DFT results

r2SCAN run on Mg at the Σ3 (111)[1-10] symmetric tilt grain boundary in fcc Rh, one solute atom per 0.75 nm² (remark: not checked against measurements; the host has moments that may be an artifact) finished: E(solute at its most stable site on either fracture surface) − E(solute on a substitutional site in bulk Rh) = -0.65 eV
r2SCAN run on interfacial Mo in the Rh(111)/bcc-Ta(110) coincidence-lattice supercell, one impurity atom per 0.75 nm², near-coincidence match of 6:5 surface cells, in-plane rotation 19.5°, misfit accommodated by straining the tantalum -0.4% and -2.4% (remark: not checked against measurements; an idealized interface, with no sites tried inside the Ta; the host has moments that may be an artifact; the conductor would break within itself first) finished: free-surface segregation energy of a solute from a substitutional site in bulk Rh to the Rh fracture surface (negative if bound) = -0.38 eV